{"formula": "Ti4FeS8", "sg": "F-43m", "xc": "PET-OMat-S (machine-learned potential)", "lowest optical phonon at the zone centre (negative if imaginary) [cm⁻¹]": 43.63}
{"formula": "TiMo", "sg": "Cmmm", "case": "uniaxially strained by -0.5% along [010]", "xc": "DFT (PBE)", "lowest optical phonon at the zone centre (negative if imaginary) [cm⁻¹]": 166.2}
{"formula": "NaLaSn₂O₆", "sg": "I4̄2m", "xc": "MACE-MPA-0 (machine-learned potential)", "lowest optical phonon at the zone centre (negative if imaginary) [cm⁻¹]": -138.5}
{"formula": "GaSbTe3", "sg": "Immm", "xc": "SevenNet-l3i5 (machine-learned potential)", "lowest optical phonon at the zone centre (negative if imaginary) [cm⁻¹]": -42.61}
{"formula": "wurtzite indium antimonide", "case": "uniaxially strained by +1.2% along [112̄0]", "xc": "DFT (PBE)", "lowest optical phonon at the zone centre (negative if imaginary) [cm⁻¹]": 28.22}
{"formula": "Nb₆AlAs", "sg": "Pm3̄", "xc": "PET-OMAD-S (machine-learned potential)", "lowest optical phonon at the zone centre (negative if imaginary) [cm⁻¹]": 98.29}
{"formula": "In₂GaAlO₆", "sg": "R3", "xc": "DFT (PBEsol)", "lowest optical phonon at the zone centre (negative if imaginary) [cm⁻¹]": 140.3}
{"formula": "TiVO₄", "sg": "I4̄m2", "case": "initially of Imm2 symmetry", "xc": "SevenNet-0 (machine-learned potential)", "lowest optical phonon at the zone centre (negative if imaginary) [cm⁻¹]": -76.31}
{"formula": "Al₂AsN", "sg": "P4/mmm", "case": "uniaxially strained by -4.5% along [100]", "xc": "r2SCAN meta-GGA", "lowest optical phonon at the zone centre (negative if imaginary) [cm⁻¹]": -351.9}
{"formula": "Mg₂AsI", "sg": "R3m", "case": "uniaxially strained by +3% along [112̄0]", "xc": "MACE-MPA-0 (machine-learned potential)", "lowest optical phonon at the zone centre (negative if imaginary) [cm⁻¹]": 48.68}
{"formula": "ReSSe", "sg": "P6̄m2", "xc": "PBE+D3(BJ)", "lowest optical phonon at the zone centre (negative if imaginary) [cm⁻¹]": 29.69}
{"formula": "Li₂CdPb", "sg": "Fm3̄m", "xc": "DFT (PBEsol)", "lowest optical phonon at the zone centre (negative if imaginary) [cm⁻¹]": 73.52}
{"formula": "V₄N", "sg": "Pm3̄m", "xc": "PET-MAD-S 1.6 (machine-learned potential)", "lowest optical phonon at the zone centre (negative if imaginary) [cm⁻¹]": 176.7}
{"formula": "L12 ZrIr3", "sg": "Pm-3m", "xc": "DFT (PBEsol)", "lowest optical phonon at the zone centre (negative if imaginary) [cm⁻¹]": 142.6}
{"formula": "titanium orthosilicate", "sg": "Pmn2₁", "xc": "MACE-MPA-0 (machine-learned potential)", "lowest optical phonon at the zone centre (negative if imaginary) [cm⁻¹]": 122.6}
{"formula": "CsLaNi₄As₄", "sg": "C2/m", "xc": "MACE-MPA-0 (machine-learned potential)", "lowest optical phonon at the zone centre (negative if imaginary) [cm⁻¹]": 39.88}
{"formula": "rhombohedral lanthanum aluminate", "sg": "R3̄c", "case": "+1% isotropic strain within the (0001) plane", "xc": "DFT-LDA", "lowest optical phonon at the zone centre (negative if imaginary) [cm⁻¹]": 56.91}
{"formula": "CsLaCl₄", "sg": "R3̄m", "xc": "SevenNet-0 (machine-learned potential)", "lowest optical phonon at the zone centre (negative if imaginary) [cm⁻¹]": 40.62}
{"formula": "Co₂Cu", "sg": "P4/mmm", "xc": "SevenNet-l3i5 (machine-learned potential)", "lowest optical phonon at the zone centre (negative if imaginary) [cm⁻¹]": -116.4}
{"formula": "tetragonal tin monoxide", "case": "-1.2% isotropic strain within the (001) plane", "xc": "optB88-vdW", "lowest optical phonon at the zone centre (negative if imaginary) [cm⁻¹]": 110.6}
{"formula": "K2NiF4-type barium orthostannate", "xc": "PET-OMat-S (machine-learned potential)", "lowest optical phonon at the zone centre (negative if imaginary) [cm⁻¹]": 84.45}
{"formula": "CaSrSn₂O₆", "sg": "P4/mmm", "case": "under 4 GPa pressure", "xc": "PET-OMAD-S (machine-learned potential)", "lowest optical phonon at the zone centre (negative if imaginary) [cm⁻¹]": -213.8}
{"formula": "CaMnZn", "sg": "P4/nmm", "xc": "PET-OMat-S (machine-learned potential)", "lowest optical phonon at the zone centre (negative if imaginary) [cm⁻¹]": 96.59}
{"formula": "Ca₃CS", "sg": "Pm3̄m", "xc": "PET-OMat-S (machine-learned potential)", "lowest optical phonon at the zone centre (negative if imaginary) [cm⁻¹]": -96.71}